Simulation summary

We ran r²SCAN+rVV10 on the reaction [C4H9S]* + Ru(acac)2(CO)2 → [C4H9S]Ru(acac)2(CO)* + CO (Ru(acac)2(CO)2 = bis(acetylacetonato)dicarbonylruthenium) at a full inhibitor layer of butanethiol (bound by BuSH → C4H9S* + ½ H2; 5.6 per nm²), less one molecule per cell, on clean (100)-oriented TiN surface (surface cell area 1.78 nm²) (remark: not checked against measurements; the reference layer relaxed to a lower form) and found that its E(separated products) − E(separated reactants) is 3.23 eV. When the reaction RuO4 → RuO3* + O* (opening one of the surface's Si-Si bonds, with one of its O inserted into a bond of the surface) on Si(100)-(2×1), with one Cl on each dimer atom (1.18 nm² cell) is calculated with r²SCAN+rVV10 (remark: not checked against measurements; a structure isn't fully relaxed; the product isn't quite the equation's), the ΔE_r for forming the adsorbed products from the non-interacting reactants is -4.23 eV. We ran optB88-vdW//r²SCAN+rVV10 on the reaction [C2H6N]* + MoCl5 → Cl* + [C2H6N]MoCl4 at a full inhibitor layer of (dimethylamino)trimethylsilane (bound by SiMe3(NMe2) + F* → C2H6N* + SiC3H9F; 2.5 per nm²) on a-HfO2 surface covered with fluorine at 6.7 atoms/nm² (surface cell area 1.19 nm²) (remark: not checked against measurements; in the adsorbed product the ligand only bridges to the surface; one patch of a glass that a learned potential made; other bonds change too; the slab has a lower form) and found that its ΔE_r for forming the adsorbed products from the non-interacting reactants is -1.74 eV. We ran r²SCAN+rVV10 on the reaction MoO2Cl2 → MoO2Cl* + Cl* at a full inhibitor layer of (dimethylamino)trimethylsilane (bound by SiMe3(NMe2) → SiC3H9* + C2H6N*; 1.2 per nm²), less one molecule per cell, on W(110) with a (2×1) overlayer of 0.5 ML O in threefold hollow sites (surface cell area 1.70 nm²) (remark: not checked against measurements) and found that its ΔE_r for forming the adsorbed products from the non-interacting reactants is -2.72 eV. When the reaction N-H* + Hf(MeCp)2Me(OMe) → N-Hf(MeCp)2Me* + MeOH (Hf(MeCp)2Me(OMe) = methoxo(methyl)bis(methylcyclopentadienyl)hafnium) on α-cristobalite SiO2(101) with a surface NH2 density of 4.9 nm⁻² (surface cell area 1.63 nm²) is calculated with rev-vdW-DF2//r²SCAN+rVV10 (remark: not checked against measurements; the slab has a lower form; the surface is metastable, as it has a lower form), the E(separated products) − E(separated reactants) is 0.32 eV. When the reaction HfCp(OMe)3 → C8H13HfO3* + H* (by C-H scission, with the H going to the surface's N; HfCp(OMe)3 = (cyclopentadienyl)trimethoxohafnium) on clean c-TaN(100), distorted (surface cell area 1.54 nm²) is calculated with optB88-vdW//r²SCAN+rVV10 (remark: not checked against measurements; a structure isn't fully relaxed; its electronic state is in doubt; the ideal slab's distortion is peculiar to this cell), the energy of the adsorbed products relative to the separated reactants, with surface annealing is -3.44 eV. When the reaction C7H15F3NSi* → CH2* + C6H13F3NSi* at a full inhibitor layer of (dimethylamino)dimethyl(3,3,3-trifluoropropyl)silane (bound by SiMe2(C2H4CF3)(NMe2) → SiC7H15NF3* + ½ H2; 2.0 per nm²) on clean molybdenum (110) surface (surface cell area 1.54 nm²) is calculated with optB88-vdW//r²SCAN+rVV10 (remark: r2SCAN+rVV10 missed its lab check on layers' densities and losses; the products may lie far above their lowest places; the reference surface relaxed to a lower form), the reaction energy with products adsorbed is -0.12 eV. When the reaction RuCpEt(CO)2 → Ru(C5H5)(CO)2* + Et* (RuCpEt(CO)2 = dicarbonyl(cyclopentadienyl)(ethyl)ruthenium) on disordered RuO2 layer on Ru(0001), with 3.8 OH per nm² (a model of ruthenium's native oxide) (1.57 nm² cell) is calculated with optB88-vdW//r²SCAN+rVV10 (remark: not checked against measurements; its electronic state is in doubt; one patch of a glass that a learned potential made), the energy of the adsorbed products relative to the separated reactants, with surface annealing is -0.39 eV. When the reaction Ru(tmm)(CO)3 → C7H5O3Ru* + H* (by C-H scission; Ru(tmm)(CO)3 = tricarbonyl(trimethylenemethane)ruthenium) on clean rhodium (111) surface (surface cell area 0.99 nm²) is calculated with optB88-vdW//r²SCAN+rVV10 (remark: not checked against measurements; its electronic state is in doubt; other bonds change too; r2SCAN+rVV10's magnetism here may be an artefact), the energy of the adsorbed products relative to the separated reactants, with surface annealing is -3.31 eV. We ran ωB97M-V//r²SCAN+rVV10 on the reaction Co(C5H5)(CO)* + H2 → CoH(CO)* + CpH on amorphous Si3N4 with 4.3 NH2 and 4.3 NH per nm², carrying the product of CoCp(CO)2 → Co(C5H5)(CO)* + CO (surface cell area 1.16 nm²) (remark: not checked against measurements; its edge-sharing tetrahedra may be unusually reactive; one patch of a glass that a learned potential made; the precursor's own reaction is doubtful; the reference surface relaxed to a lower form; the slab has a lower form) and found that its ΔE_r for forming the adsorbed products from the non-interacting reactants is 0.89 eV, its E(separated products) − E(separated reactants) is 1.25 eV, its net reaction energy with reactants and products at infinite separation and the surface annealed is 1.21 eV and its gaseous product desorption energy is 0.36 eV. When the reaction Ta(NtBu)(NMe2)3 → Ta(NtBu)(NMe2)2* + NMe2* (Ta(NtBu)(NMe2)3 = (tert-butylimido)tris(dimethylamido)tantalum) at a full inhibitor layer of butanethiol (bound by BuSH → C4H9S* + ½ H2; 6.1 per nm²), less one molecule per cell, on clean copper (111) surface (surface cell area 1.48 nm²) is calculated with optB88-vdW//r²SCAN+rVV10 (remark: not checked against measurements; a product has no bond to the surface, and might desorb; a surface atom is drawn up, over an unknown barrier; includes a rearrangement of the surface; the inhibitors move aside, over an unknown barrier), the ΔE_r for forming the adsorbed products from the non-interacting reactants is 0.70 eV. When the reaction Ru(EtCp)* + H2 → RuH(EtCp)* + H* (with that H on an atom that held the fragment) on hydroxylated monoclinic ZrO2(-111), with 4.5 bridging OH per nm², carrying the product of O-H* + Ru(EtCp)(NC4H4) → O-Ru(EtCp)* + pyrrole (surface cell area 1.33 nm²) is calculated with rev-vdW-DF2//r²SCAN+rVV10 (remark: not checked against measurements; the precursor's own reaction is doubtful), the ΔE_r for forming the adsorbed products from the non-interacting reactants is -0.69 eV. When the reaction O-H* + Ru(EtCp)2 → O-Ru(EtCp)* + EtCpH (Ru(EtCp)2 = bis(ethylcyclopentadienyl)ruthenium) at a full inhibitor layer of acetic acid (bound by AcOH + OH* → C2H3O2* + H2O; 4.1 per nm²), less one molecule per cell, on amorphous MoO3 with 4.1 × 10¹⁴ OH/cm² (model of Mo native oxide) (surface cell area 1.46 nm²) is calculated with r²SCAN+rVV10 (remark: not checked against measurements; a structure isn't fully relaxed; one patch of a glass that a learned potential made; the reference layer relaxed to a lower form), the ΔE_r for forming the adsorbed products from the non-interacting reactants is -0.09 eV and the E(separated products) − E(separated reactants) is 1.47 eV. When the reaction Mo(C6H6)(C6H5)* + H2 → Mo(C6H5)(H2)* + C6H6 (with the co-reactant's H-H bond parted) on Cu2O(100) with 5.6 bridging OH per nm² (a model of copper's native oxide), carrying the product of Mo(C6H6)2 → C12H11Mo* + H* (by C-H scission) (surface cell area 1.43 nm²) is calculated with HSE06-D3(BJ)//r²SCAN+rVV10 (remark: not checked against measurements; the precursor's own reaction is doubtful), the E(separated products) − E(separated reactants) is 1.56 eV. We ran r²SCAN+rVV10 on the reaction Ir(acac)3 → C15H20IrO6* + H* (by C-H scission; Ir(acac)3 = tris(acetylacetonato)iridium) on clean ruthenium (0001) surface (surface cell area 1.57 nm²) (remark: not checked against measurements) and found that its energy of the adsorbed products relative to the separated reactants, with surface annealing is -4.10 eV. When the reaction O-H* + MoO2Cl2 → O-MoO2Cl* + HCl on Si0.5Ge0.5(100), with OH on each dimer's Si and H on its Ge, on alternate sides of the row (1.22 nm² cell) is calculated with HSE06-D3(BJ)//r²SCAN+rVV10 with a ωB97M-V cluster correction (remark: not checked against measurements; one random arrangement of the alloy), the ΔE_r for forming the adsorbed products from the non-interacting reactants is -0.67 eV, the E(separated products) − E(separated reactants) is -0.58 eV and the gaseous product desorption energy is 0.09 eV. When the reaction Mo(PhEt)2 → Mo(PhEt)* + PhEt (Mo(PhEt)2 = bis(ethylbenzene)molybdenum) on a-Al2O3 surface covered with fluorine at 7.2 atoms/nm² (surface cell area 2.22 nm²) is calculated with HSE06-D3(BJ)//r²SCAN+rVV10 (remark: not checked against measurements; a structure isn't fully relaxed; its electronic state is in doubt; one patch of a glass that a learned potential made; the slab has a lower form), the ΔE_r for forming the adsorbed products from the non-interacting reactants is 1.03 eV, the E(separated products) − E(separated reactants) is 1.71 eV and the gaseous product desorption energy is 0.68 eV. When the reaction Ru(acac)2(CO)2 → Ru(acac)(CO)2* + acac* (Ru(acac)2(CO)2 = bis(acetylacetonato)dicarbonylruthenium) on clean cobalt (0001) surface (surface cell area 1.47 nm²) is calculated with r²SCAN+rVV10 (remark: not checked against measurements), the energy of the adsorbed products relative to the separated reactants, with surface annealing is -3.08 eV.